According to optPBE-vdW, the RuIr₂Co (110) surface (P4/mmm) (5.7 Å thick layer) has a calculated bandgap energy of 0.00 eV.
According to LDA, ordered FeSi₀.₅Ge₀.₅ (P4/mmm) has a calculated bandgap energy of 0.00 eV.
According to GGA-PBEsol, the SrMgSn (100) surface (Pnma) (4.0 Å thick layer) has a calculated bandgap energy of 0.00 eV.
According to GGA-PBEsol, Ta₂Nb₂HfC₅ (C2/m) has a calculated bandgap energy of 0.00 eV.
According to GGA-PBEsol, a slab model of the (112̄0) surface of RbBS₂ (~8 Å thick, outermost Rb replaced by K) has a calculated bandgap energy of 2.74 eV.
At the HISS level, the ZrCu₂Ga (110) surface (Fm3̄m) (8.7 Å thick layer) shows a calculated bandgap energy of 0.00 eV.
At the GGA-PBEsol level, the (11-20) surface of V4AuC2S (P-6m2) (4.5 Å film) shows a calculated bandgap energy of 0.00 eV.
According to HSEsol, La₂ZrTiSi₂ (P4̄m2) has a calculated bandgap energy of 0.00 eV.